Calculations on polar orthorhombic (Pca21) HfO$_2$ (clamped to the polar phase's (011) plane at +3% biaxial strain, in its own lowest orientation) with r2SCAN (remark: not checked against measurements) yield a shortest edge of the pseudocubic cell of 5.046 Å, a middle edge of the pseudocubic cell of 5.096 Å and a longest edge of the pseudocubic cell of 5.404 Å.

With LC-ωPBE-D3(BJ)/SMD//B3LYP-D4, we obtain for Ge-H bond cleavage in Ge(SiH$_3$)$_2$(OH)-H (SiGe cluster model) by aqueous HF$_2$⁻ (3 further explicit waters, etchant at 1 mol/L, an alternative to the lowest path found, associative path) (remark: this method missed its lab check; rough, as a constrained structure stands in for a saddle; ωB97M-V's barriers for Ge and SiGe are far above those from measured etch rates) a Gibbs energy barrier at 25 °C (largest rise from the reactants or any minimum reached first) of 121.4 kJ/mol.

Calculations on the adsorbed product of the step N-H* + Ta(NMe2)5 → N-Ta(NMe2)4* + HNMe2 on (0001) surface of β-Si$_3$N$_4$ with NH$_2$ and NH coverages of 6.0 and 6.0 nm⁻² (coverage 0.67 per nm²) with r2SCAN on r2SCAN+rVV10 geometries (remark: the product may have lower forms) yield a shift of the vacuum level by the adsorbate (relative to the adsorbate-free surface) of 0.21 eV.

Calculations on Al impurity at the (10-11) symmetric tilt boundary with [1-210] tilt axis in hexagonal close-packed Ru (substituting for Ru 2.3 Å from the boundary plane, one solute atom per 0.66 nm²) with r2SCAN (remark: this method missed its lab check) yield a segregation energy from a substitutional site in bulk Ru (negative if bound) of -0.14 eV.